Computed values

At the r²SCAN shifted to the HSE06 gap level, KAgO [I4/mmm] shows a n(E ⊥ c) at 589 nm of 2.08 and a n_c(589 nm) of 1.89.

According to r²SCAN shifted to the HSE06 gap, Na8P2S [C2/m] has a refractive index n_b at 589 nm of 2.52, a refractive index at 589 nm at 5° to the c axis of 2.71 and a refractive index nearly perpendicular to (100) at a wavelength of 589 nm of 2.83.

At the r²SCAN shifted to the HSE06 gap level, CaBi6O20P4 [P-1, no. 2] shows a 589 nm refractive index along an indicatrix axis inclined at 31° to b of 2.03, a RI at 589 nm (vibration direction 53° from a) of 2.08 and a refractive index at 589 nm nearly normal to the ab plane of 2.08.

According to r²SCAN shifted to the HSE06 gap, Ru4Ti3Ba2O18 [P21/c, no. 14] has a refractive index n_b at 589 nm of 2.95, a refractive index at 589 nm at 3° to the c axis of 3.28 and a refractive index nearly perpendicular to (100) at a wavelength of 589 nm of 3.43.

At the r²SCAN shifted to the HSE06 gap level, Nd3NaGeS7 [P63, no. 173] shows a n(E ⊥ c) at 589 nm of 2.64 and a n_c(589 nm) of 2.66.

At the r²SCAN shifted to the HSE06 gap level, HfTlLiF6 [P-31c, no. 163] shows a n(E ⊥ c) at 589 nm of 1.56 and a n_c(589 nm) of 1.57.

At the r²SCAN+rVV10 shifted to the HSE06 gap level, CdSeCl [P2/m, no. 10] shows a refractive index at 589 nm at 7° to the c axis of 2.21, a refractive index n_b at 589 nm of 2.26 and a refractive index nearly perpendicular to (100) at a wavelength of 589 nm of 2.47.

According to r²SCAN+U shifted to the HSE06 gap, TaCr2BiO8 [Cmmm, no. 65] has an index of refraction for a-polarized light (589 nm) of 2.85, a refractive index n_b at 589 nm of 2.35 and a n_c(589 nm) of 2.96.

At the r²SCAN+rVV10 shifted to the HSE06 gap level, C8H10CdClN5O2S2 [P21, no. 4] shows a refractive index at 589 nm at 8° to the c axis of 1.84, a refractive index n_b at 589 nm of 1.87 and a refractive index nearly perpendicular to (100) at a wavelength of 589 nm of 2.03.

According to r²SCAN+rVV10 shifted to the HSE06 gap, ZnTlLiBr4 [P21/m, no. 11] has a refractive index n_b at 589 nm of 1.96, a RI at 589 nm (vibration direction 4° from a) of 1.99 and a refractive index at 589 nm nearly normal to the ab plane of 2.04.

At the r²SCAN+U shifted to the HSE06 gap level, ThCr2NaO8 [I-4m2, no. 119] shows a n(E ⊥ c) at 589 nm of 2.38 and a n_c(589 nm) of 2.35.

According to r²SCAN shifted to the HSE06 gap, Ba2PN3 [Cmce, no. 64] has an index of refraction for a-polarized light (589 nm) of 2.35, a refractive index n_b at 589 nm of 2.40 and a n_c(589 nm) of 2.44.